formula & symmetry & theory & theoretical lowest direct bandgap [eV] \\
\hline
Na3AlH6 & P21/c & HSE06 & 4.01 \\